DFT results

r2SCAN meta-GGA run on Ti₅NbRh₆ [Immm, no. 71] finished: formation enthalpy = -0.79 eV/atom
a learned potential, on slabs that it relaxed and DFT didn't run on Tl₂BiSbTe₄ [P2/m, no. 10] finished: average surface energy of the equilibrium crystal shape from slabs relaxed with a machine-learned potential rather than DFT = 0.34 J m⁻², area fraction of the dominant facet family in the Wulff shape (MLIP-relaxed slabs, no DFT relaxation) = 44 %, flatness of the Wulff construction from slabs optimized with a machine-learned interatomic potential and not with DFT = 1.12, elongation of the Wulff polyhedron based on surface slabs relaxed by a machine-learned force field instead of DFT = 1.05, sphericity Ψ of the Wulff construction from slabs optimized with a machine-learned interatomic potential and not with DFT = 0.92
HSE06, of the electrons alone, at long wavelengths run on rhombohedral Zn₂GeO₄ finished: optical birefringence = 0.032, index of refraction (n) = 1.745; vs measured: refractive index 1.769 (at 589 nm, middle principal value)
r2SCAN+rVV10 run on Mg₄TiN₄ [P-1, no. 2] finished: calculated minimum direct band gap = 2.35 eV
HSE06 hybrid DFT run on AlSe [R3m, no. 160] finished: calculated minimum direct band gap = 2.84 eV, calculated band-gap energy (incl. SOC) = 1.79 eV
r2SCAN meta-GGA run on NaSr2Si3O8(OH) [P-1] finished: formation enthalpy = -2.89 eV/atom
r2SCAN meta-GGA run on Sc4AlN3 [P63/mmc], (10-12) surface finished: surface energy σ = 1.74 J m⁻²
r2SCAN meta-GGA run on ordered BeSiAs₀.₅P₁.₅ [C2, no. 5], gap: HSE06, wavelength: 589, thickness: 500 finished: calculated Kane energy parameter of the lowest vertical band-to-band transition = 0.03 eV